Computed values

compound  space group  system  functional  result  expt.
Pb2GaF7  P-1, triclinic  -  r²SCAN, on the structure from r²SCAN, of the electrons alone  refractive index in r2SCAN 1.696; birefringence in r2SCAN 0.044  -
MgGeS3  Cc  -  DFT-r2SCAN  net magnetic moment 0.0 μB/atom  -
Rb2SnGeO3  P213, cubic  -  DFT-r2SCAN  volume 22 Å³/atom  -
ZrPtAu  Cmcm  interstitial O  DFT-r2SCAN  binding energy of one added O atom 1.02 eV; volume that one added O atom takes up 12.2 Å³; change of the cell's net moment with one O atom added 0.00 μB  -
monoclinic ScOF  P21/c  -  DFT-r2SCAN  shear modulus 69 GPa; Young's modulus 180 GPa  -
Sr2LuTaO6  C2/m  (110) surface, against: SiC  DFT-r2SCAN  semilocal ionisation energy 5.00 eV; semilocal electron affinity 0.87 eV  -
ThN2H2  Pnma, orthorhombic  -  r²SCAN+rVV10  volume 11 Å³/atom  -
UNi5  P6/mmm, hexagonal  no spin  DFT-r2SCAN  density 11.52 g/cm³; cohesive energy 4.95 eV/atom; states at Fermi level 0.948 per eV per atom  UNi5 (F-43m): density 11.3 g/cm³